Formula & Symmetry & System & Method & Remark & Result \\
\hline
Ir-Ni-Zn compound Ir2Ni8Zn & C2/m, No. 12 & (001) slab, 10.9 Å film & BEEF-vdW & - & magnetic moment per atom 0.54 Bohr magnetons per atom \\
barium cadmium hydride (Ba2CdH6) & I4/mmm, No. 139 & substitutional Zn impurity at the Cd site, 1 in 5 & r²SCAN+SOC & - & substitution energy E_sub -0.44 eV \\
HfPo(001) surface & Fm-3m, No. 225 & 8.9 Å film & PBEsol & - & surface energy 0.34 J m-2 \\
Cd2Hg2SeTe3 & Pmm2, No. 25 & neutral Te vacancy (site 2 of 2), 32-atom cell & HSE06 & - & mean radial displacement of the defect's first coordination shell (positive outward) -0.095 Å; greatest distance moved by any host atom 0.996 Å \\
calcium aluminum fluoride (CaAlF6) & Fm-3m, No. 225 & neutral Ca-on-Al antisite, 32-atom cell, from the pure elements & r2SCAN & doubtful & formation enthalpy 7.64 eV \\
Sc4Pt2CuZn & - & (11-20) film, about 9 Å thick ({110} on the underlying cubic axes), with Au for the outermost Cu & HSE12s & - & electronic DOS in a window of about ±0.2 eV centered on the Fermi energy 0.599 states/eV per atom \\
silver copper fluoride (AgCuF6) & R-3, No. 148 & (11-20) slab, 5.2 Å film & r2SCAN & - & calculated electronic band gap 0.61 eV \\
Cu2SnS2Se & Cmc21, No. 36 & - & PBE0 & - & calculated electronic band gap 1.23 eV \\
lanthanum iron carbide (La3FeC3) & Cmcm, No. 63 & (001) slab, 13.6 Å film & PET-OMat-S (machine-learned potential) & - & surface energy 0.65 J m-2 \\
magnesium hafnium oxide (Mg2HfO4) & Fd-3m, No. 227 & substitutional N impurity at the O site, 12.5% N & TPSS & - & net spin magnetization integrated over the cell 1 μ_B; largest on-site spin moment 0.604 μ_B \\
KTi2F7 & Cmmm & neutral F vacancy (site 1 of 3), 30-atom cell & LDA & - & electronic DOS in a window of about ±0.4 eV centered on the Fermi energy 0.439 states/eV per atom; spin polarization near the Fermi level 94.78 %; net spin magnetization integrated over the cell 7 μ_B; largest on-site spin moment 1.176 μ_B \\
Fe-Co-Pd compound Fe2CoPd3 & P4/mmm, No. 123 & - & PET-OMat-S (machine-learned potential) & - & c44 96.58 GPa; Poisson's ratio (Hill) 0.277; longitudinal sound velocity vl (polycrystalline) 4.945 km s⁻¹; shear sound speed (polycrystalline) 2.746 km s⁻¹; Debye temperature (elastic) 381.2 K \\
Bi2InO4F & C2/m & (010) surface, 6.8 Å film & r2SCAN & - & VBM depth below vacuum 6.20 eV \\
FrYPo2 & P63/mmc, No. 194 & neutral H interstitial, 32-atom cell, from the pure elements & HSE06 & doubtful: it includes the strain energy of another functional's geometry & formation enthalpy 1.65 eV \\
Zr-Pt-Au-Al compound Zr3Pt2AuAl3 & P31m, No. 157 & substitutional Fe impurity at the Pt site, 1 in 6 & r2SCAN & - & a 7.099 Å; lattice parameter c 3.678 Å; mean dopant–neighbour distance over the 9 closest atoms 2.660 Å; ΔV/V (per-atom volumes) -1.145 % \\
Pt-Al compound Pt3Al2 & P63/mmc, No. 194 & (0001) slab, 6.5 Å film & PET-OMat-S (machine-learned potential) & - & surface energy 0.78 J m-2 \\